AsGa3PSb in P3m1 | MACE-MPA-0 (machine-learned potential) | shear modulus (Hill average) 29.79 GPa | Young's modulus (Hill average) 76.34 GPa | elastic constant C11 98.85 GPa | elastic constant C12 35.27 GPa | elastic constant C13 33.63 GPa | elastic constant C33 122.3 GPa
2H-AlCuO2 in P63/mmc | MACE-MPA-0 (machine-learned potential) | shear modulus (Hill average) 73.93 GPa | Young's modulus (Hill average) 193.4 GPa | elastic constant C11 277.9 GPa | elastic constant C12 86.51 GPa | elastic constant C13 85.54 GPa | elastic constant C33 484.6 GPa
corundum-type In2O3 in R-3c | PET-MAD-S 1.6 (machine-learned potential) | shear modulus (Hill average) 69.69 GPa | Young's modulus (Hill average) 184.2 GPa | elastic constant C11 293.9 GPa | elastic constant C12 151.9 GPa | elastic constant C13 113.4 GPa | elastic constant C33 225.2 GPa; vs measured: In2O3 (phase not stated): Young's modulus = 160.03 GPa (film, 298 K, crystallised by plasma bombardment at -800 V bias, on glass, 30 nm indentation depth, nanoindentation)
MoSSe3W in Pmn21 | PET-MAD-S 1.6+D3(BJ) (machine-learned potential) | shear modulus (Hill average) 33.08 GPa | Young's modulus (Hill average) 78.88 GPa | Poisson's ratio (Hill average) 0.192
InN3Sc2 in P-3m1 | MACE-MPA-0 (machine-learned potential) | shear modulus (Hill average) 107.8 GPa | Young's modulus (Hill average) 268.4 GPa | elastic constant C11 375.2 GPa | elastic constant C12 116.7 GPa | elastic constant C13 82.89 GPa | elastic constant C33 282.3 GPa
NbFe6Sn6 in P6/mmm | SevenNet-0 (machine-learned potential) | shear modulus (Hill average) 14.19 GPa | Young's modulus (Hill average) 40.84 GPa | elastic constant C11 161.8 GPa | elastic constant C12 90.90 GPa | elastic constant C13 72.59 GPa | elastic constant C33 211.4 GPa
Hg3Mg5S4Se4 in R3m | PET-OMat-S (machine-learned potential) | shear modulus (Hill average) 15.72 GPa | Young's modulus (Hill average) 42.46 GPa | elastic constant C11 72.66 GPa | elastic constant C12 36.31 GPa | elastic constant C13 32.35 GPa | elastic constant C33 79.25 GPa
STeZn2 in P-4m2 | PBE+D3 | shear modulus (Hill average) 26.88 GPa | Young's modulus (Hill average) 70.18 GPa | elastic constant C11 104.7 GPa | elastic constant C12 27.89 GPa | elastic constant C13 49.04 GPa